* gaseous SnF(OH)2, name: fluorodihydroxotin: r2SCAN-D4//ωB97X-D3(BJ) (remark: not checked against measurements) first vertical ionization energy 9.54 eV, adiabatic ionisation potential (AIP) 8.78 eV, vertical electron affinity 2.39 eV, adiabatic electron affinity EA_ad 3.17 eV, vertical detachment energy of the anion 3.65 eV
* α-cristobalite SiO2(101) with 4.9 single silanols per nm², O atom (in CH3Cl3MoO; bonded to C and Mo) of the adsorbed product of the step O-MoCl4* + MeOH → O-MoCl3(OMe)* + HCl (earlier: MoCl5 binds at O-H and loses Cl as HCl), coverage 0.61 per nm²: HSE06 ΔSCF on r2SCAN+rVV10 geometries (remark: not checked against measurements; the product may have lower forms) shift in oxygen 1s binding energy from that of oxygen bonded to hydrogen and carbon in methanol vapour -0.95 eV